First-principles data

CuS2 (Pa-3), r2SCAN structure / HSE06 + Boltzmann transport with a constant relaxation time (remark: the same calculation in r2SCAN missed its lab check on Hall coefficients for a constant mean free path) / ordinary weak-field Hall coefficient at 295 K (negative if electron-like): 2.69 ×10⁻¹⁰ m³/C
isolated Cu adatom on Co(0001) whose top layer contains Ru at a fraction of 1/4 / transition-state theory on RPBE (remark: not checked against measurements; the added element's arrangement is assumed; only a scale, as the barrier is under 3 kT) / rate per path of hopping in the easiest direction (250 °C): 8.6e+10 s⁻¹ / rate per path of hopping in the easiest direction (400 °C): 1.6e+11 s⁻¹
the gas-phase dissociative electron attachment e⁻ + IrMeF2 → IrF2⁻ + CH3 / B2GP-PLYP-D3(BJ)//ωB97X-D3(BJ) (remark: not checked against measurements) / thermochemical threshold energy at 0 K: -0.19 eV
amorphous oxide of Ga and Zn in the atomic ratio 1:2, O atom (bonded to 4 Zn; 3.91 Å from the defect) at interstitial H (charge -1; as H on metal; nearest metals Ga at 1.5 Å, Zn at 2.2 Å, Zn at 2.3 Å, Zn at 2.9 Å and Zn at 3.4 Å) / DFT (r2SCAN) (remark: such values missed their lab check; a learned potential made the glass; usually not the lowest form at this charge) / quadrupole coupling C_Q of ¹⁷O: 1.90 MHz / field-gradient asymmetry η: 0.80
the reaction W(Cp)* + O* → W* + cyclo[CH(O)CHCHCHCH]* on W(110) / harmonic transition-state theory on optB88-vdW//rev-vdW-DF2 (remark: the same calculation in rev-vdW-DF2 missed its lab check on barriers; the saddle is only one stage's, and another may be higher; the barrier may be too low, as DFT didn't follow the whole path; DFT didn't follow the whole path) / log10 of the forward rate constant in s⁻¹ (200 °C, per site at unit coverages): -13.2 / log10 of the forward rate constant in s⁻¹ (300 °C, per site at unit coverages): -9.0 / log10 of the forward rate constant in s⁻¹ (400 °C, per site at unit coverages): -6.0 / log10 of the backward rate constant in s⁻¹ (300 °C, per site at unit coverages): 6.4
reaction Pt(MeCp)(CH3)3(g) + SiH4(g) → PtSi(s) + cyclo[C(CH2)CHCHCHCH](g) + 3/2 C2H4(g) + 4 H2(g) / ωB97M(2) with measured sublimation enthalpies and rev-vdW-DF2's formation energy of the solid (remark: the same calculation in ωB97M-V missed its lab check) / reaction enthalpy at 298 K: -0.06 eV
amorphous In2O3, O atom (bonded to 3 In; 2.49 Å from the defect) at interstitial H (charge -1; as a hydroxyl; nearest metals In at 2.5 Å, In at 2.5 Å, In at 2.6 Å, In at 2.8 Å and In at 2.8 Å) / LAK on r2SCAN geometries (remark: such values missed their lab check; a learned potential made the glass; it may ionize in a larger cell; metals trap two of the electrons, and in HSE06 such forms are almost never as stable as charge +1; includes a lasting rearrangement of the glass) / quadrupole coupling C_Q of ¹⁷O: 3.43 MHz
gas-phase reaction Ti(NMe2)3(O2CH) → Ti(NMe2)3 + O2CH / ωB97M(2)//PBE0-D3(BJ) (remark: not checked against measurements) / bond dissociation enthalpy at 298 K: 502.6 kJ/mol
gas-phase dissociative ionization e⁻ + Htfac → CF3C(OH)CHCO⁺ + CH3 + 2 e⁻, parent molecule: trifluoroacetylacetone (enol) / B2GP-PLYP-D3(BJ)//ωB97X-D3(BJ) (remark: this method's mean absolute error is over its lab check's limit) / thermochemical threshold energy at 0 K: 10.62 eV
free-standing (100) film of 2 cation layers cut from body-centred tetragonal (P42/mnm) ZnO, indexing cell: 5.5 × 5.5 × 3.3 Å, adsorbates: none / HSE06 on r2SCAN+rVV10 geometries (remark: not checked against measurements; the k-mesh can miss a band edge) / ionisation energy (mean of both faces): 6.29 eV / electron affinity (mean of both faces): 3.19 eV / computed band gap (counting any surface states): 3.10 eV
gaseous InMe2I, name: iododimethylindium / CCSD(T)//ωB97X-D3(BJ) (remark: not checked against measurements) / vertical ionization energy: 8.95 eV / adiabatic ionization energy: 8.51 eV / adiabatic electron affinity: 1.00 eV
a-Si3N4 surface bearing 4.3 NH2 groups and 4.3 NH groups per nm², reaction [C2H3O2]* + Ru(C6H6)(chd) → [C2H3O2]Ru(C6H6)* + chd (Ru(C6H6)(chd) = (benzene)(1,3-cyclohexadiene)ruthenium) at a full inhibitor layer of acetic acid (bound by AcOH + NH2* → C2H3O2* + NH3; 4.3 per nm²), 1.16 nm² slab cell, gas phase at 10 Pa / transition-state theory on HSE06-D3(BJ)//r2SCAN+rVV10 (remark: not checked against measurements; from a constrained structure, not a true saddle; its edge-sharing tetrahedra may be unusually reactive; one patch of a glass that a learned potential made; the slab has a lower form; the true top may be higher; with estimated vibrations) / Arrhenius activation energy of the reaction from the adsorbed state (250 °C): 3.60 eV / log10 of the rate constant of the reaction from the adsorbed state in s⁻¹ (250 °C): -21.4 / log10 of the reaction probability per collision (250 °C): -32.3